First-principles data

Q: What does r2SCAN+D3(BJ) give for rhombohedral bismuth indium sulfide (Bi3InS6) in No. 166 (0% unlike-species pairs, R-3m ordering)?
A: The average volume per atom is 25.1 A^3/atom.

Q: What does vdW-DF-C09 give for Ba2Ge2AsP3 in C2 (+0.8% uniaxial strain along [001])?
A: The elastic strain energy is 0.375 meV/atom and the uniaxial tensile stress (negative in compression) is 0.580 GPa.

Task: estimate the GW (G0W0@r2SCAN) result for triclinic C4H5NO4S in No. 2.
Answer: calculated VBM–CBM gap 6.56 eV

Q: What does PBEsol+DMFT give for Sn4FeAl2O in P-3m1?
A: The largest persistent d-electron local moment in the paramagnet is 1.264 Bohr magnetons, the max. instantaneous d moment is 2.056 Bohr magnetons and the mass enhancement factor is 1.909.

Q: What does PBEsol give for tetragonal Ba-Mg-Zn-Ga compound BaMgZnGa2 in No. 119?
A: The average volume per atom is 23.0 A^3/atom.

Task: estimate the vdW-DF result for monoclinic ruthenium oxide (RuO4) in No. 15 (-3% biaxial strain parallel to (100), zero out-of-plane strain).
Answer: electron effective mass 2.38 m0

Q: What does LDA give for tetragonal uranium bismuth nitride (U2BiN2) in No. 139 (under biaxial strain of +1.6% in the (001) plane)?
A: The density of states within about 0.2 eV of the Fermi energy is 1.918 states/eV per atom, the spin polarization near the Fermi level is 97.17 % and the maximum local spin moment is 1.193 Bohr magnetons.

Task: estimate the WC result for monoclinic iron gold antimonide (FeAuSb4) in No. 10.
Answer: density of states within about 0.2 eV of the Fermi energy 0.537 states/eV per atom

Task: estimate the r2SCAN result for cubic chromium germanide (Cr3Ge) in No. 225 (under biaxial strain of +1% in the (111) plane).
Answer: net magnetization 0.50 μ_B/atom

Task: estimate the PET-OMat-S (machine-learned potential) result for monoclinic Ti-Al-Ta-Mn compound TiAl5TaMn2 in No. 8.
Answer: E_f -0.22 eV/atom

Task: estimate the r2SCAN result for tetragonal Nb-Al compound NbAl8 in No. 139.
Answer: density of states within about 0.2 eV of the Fermi energy 0.534 states/eV per atom

Q: What does PBEsol give for IrSbSe in P21/c (on the lattice of IrSbTe)?
A: The calculated VBM–CBM gap is 0.00 eV.

Q: What does WC give for monoclinic lead tin selenide (Pb5SnSe6) in No. 12?
A: The average volume per atom is 28.6 A^3/atom.

Task: estimate the HSE06 result for trigonal Au-Pt compound Au7Pt2 in No. 162.
Answer: calculated VBM–CBM gap 0.00 eV

Task: estimate the LDA result for hexagonal Zr-Fe-In compound Zr2FeIn3 in No. 194 (lattice parameters set to Zr2FeAl3 values).
Answer: net magnetization 0.00 μ_B/atom

Task: estimate the PET-MAD-S 1.6 (machine-learned potential) result for trigonal barium strontium mercury antimonide (BaSrHg2Sb2) in No. 164.
Answer: C11 52.07 GPa, C12 59.93 GPa, C13 15.06 GPa, C33 44.61 GPa and C44 18.43 GPa

Task: estimate the r2SCAN result for monoclinic Hg2MgSTe2 in No. 8.
Answer: calculated lowest direct band-gap energy E_dir 0.455 eV

Q: What does PET-OMAD-S (machine-learned potential) give for orthorhombic H4Hg2N2BrCl in No. 25 (under biaxial strain of -2.4% in the (001) plane)?
A: The average volume per atom is 15.1 A^3/atom.

Task: estimate the r2SCAN result for trigonal lanthanum cerium copper silicide (LaCeCu2Si2) in No. 164.
Answer: density of states within about 0.2 eV of the Fermi energy 0.631 states/eV per atom, spin polarization near the Fermi level 54.70 % and maximum local spin moment 0.897 Bohr magnetons

Q: What does r2SCAN give for monoclinic Ba2ZnAsBi in No. 11?
A: The average volume per atom is 36.3 A^3/atom.

Task: estimate the evGW0@r2SCAN result for monoclinic GaIn2P2As in No. 8.
Answer: calculated lowest direct band-gap energy E_dir 1.258 eV

Q: What does PBEsol give for orthorhombic HfSi3C4 in No. 38?
A: The electron effective mass is 0.44 m0.

Task: estimate the HSE12s result for cubic Hf-In-Bi compound Hf6InBi in No. 200.
Answer: calculated VBM–CBM gap 0.00 eV

Q: What does HSE06 give for tetragonal cesium thallium ruthenium bromide (CsTlRuBr6) in No. 119?
A: The maximum local spin moment is 1.665 Bohr magnetons.

Task: estimate the rVV10 result for monoclinic C8H18N2O4 in No. 12 (remark: without LO-TO splitting).
Answer: highest phonon wavenumber at q = 0 (without LO–TO splitting) 3046 cm⁻¹

Q: What does RPA@r2SCAN give for orthorhombic thallium aluminum oxide (TlAlO2) in No. 46?
A: The E_f is -2.37 eV/atom.

Q: What does r2SCAN give for K3MoSe4 in I-43m?
A: The average volume per atom is 31.8 A^3/atom.

Task: estimate the TPSS result for cubic Ag3SO4F in No. 215.
Answer: harmonic mean of the directional hole effective masses 1.389 m0

Task: estimate the PBEsol result for monoclinic zirconium vanadium carbide (Zr5VC6) in No. 12 (under biaxial strain of -2.25% in the (001) plane).
Answer: average volume per atom 11.7 A^3/atom

Q: What does PET-MAD-S 1.6 (machine-learned potential) give for trigonal BiNi9Sb2O3 in No. 164 (strained +2.4% in shear between [0001] and [1-100])?
A: The elastic strain energy is 0.685 meV/atom and the tangential stress is 0.679 GPa.

Q: What does r2SCAN give for tetragonal iron lead germanide (FePbGe) in No. 127?
A: The E_f is 0.30 eV/atom.

Task: estimate the HSE06 result for triclinic cesium selenide (CsSe3) in No. 2 (uniaxially strained by +0.8% along [001]).
Answer: calculated lowest direct band-gap energy E_dir 1.854 eV